| Formula | Symmetry | Case | Method | Remark | Result |
|---|---|---|---|---|---|
| tetragonal Y2Pt2Sn(100) surface | P4/mbm, #127 | 11.4 Å thick film | HISS+SOC | doubtful | density of states within about 0.2 eV of the Fermi level 0.355 states/eV per atom |
| rhombohedral Ba2MgB2O6 | R-3m, #166 | O-site Se, 1/24 substitution | HSE06 hybrid DFT | doubtful: the cell isn't fully relaxed | calculated widest gap near the Fermi level 5.299 eV; calculated gap between filled and empty levels 5.299 eV |
| tetragonal Mg2CuInS4(100) surface | I-42m, #121 | 8.4 Å thick film | GGA-PBEsol | - | electron affinity 3.90 eV |
| monoclinic HfZr3S8 | P2/m, #10 | - | rVV10 | - | calculated smallest direct gap 0.977 eV |
| Cd2Sn2P3As | C2 | - | GGA-PBEsol | - | elastic Debye temperature 266.9 K |
| orthorhombic Fe11Si(010) surface | Cmmm, #65 | 11.8 Å thick film | r2SCAN meta-GGA | - | calculated band gap 0.00 eV |
| tetragonal NaGaGeO4 | I-4, #82 | Ga-site Sn, 1/5 substitution | r2SCAN meta-GGA | - | substitution energy 2.86 eV |
| hexagonal WRuB4 | P-6m2, #187 | W-site vanadium, 1/4 substitution | r2SCAN meta-GGA | - | lattice constant a 2.903 Å; lattice constant c 7.477 Å; mean distance from the doped site to its 8 nearest neighbours 2.259 Å; change in volume per atom -1.164 % |
| Mg4Pt2PdAu | R-3m | (10-10) surface, 6.5 Å film | BEEF-vdW | - | density of states within about 0.2 eV of the Fermi level 0.321 states/eV per atom |
| tetragonal Ca2FeO3Br | P4/nmm, #129 | - | HSE06+D3(BJ) | not the ground state; doubtful | calculated band gap 1.22 eV |
| Y3Ir2Ga9 | C2/m | neutral Ir vacancy, 28-atom cell | r2SCAN+D3(BJ) | - | density of states within about 0.4 eV of the Fermi level 0.252 states/eV per atom |
| K2NaGaAs2 | - | (010) film, about 7 Å thick | vdW-DF-cx | - | calculated smallest direct gap 1.091 eV |
| monoclinic NbTi2Sn2S10 | C2/m, #12 | ultrathin sheet, layer number N = 1 | r2SCAN+D3(BJ) | - | cleavage energy 0.35 J/m² |
| cubic Rb3CrH6 | Fm-3m, #225 | neutral missing Rb atom (6-fold site), 40-atom host supercell | GGA-PBEsol | - | mean outward shift of the defect site's first shell of neighbours 0.007 Å; largest shift of a host atom 0.229 Å |
| rhombohedral Cd3Hg2SeTe4(11-20) surface | R3m, #160 | 6.8 Å thick film | GGA-PBEsol | - | calculated smallest direct gap 1.153 eV |
| monoclinic Ca2AlBiO6(010) surface | P21/c, #14 | 11.1 Å thick film | HSEsol | - | calculated smallest direct gap 2.005 eV |